First-principles data

Crystal; Space group; Theory; Effective mass of holes in a direction inclined at 11° to [101̄] [mₑ]; Effective hole mass along a direction 19 degrees from the crystallographic b axis [mₑ]; Effective mass of holes in a direction inclined at 23° to [11̄1] [mₑ]
C₈H₇F₃O₆PbS; P1̄; r²SCAN+rVV10; 5.0; 16; 26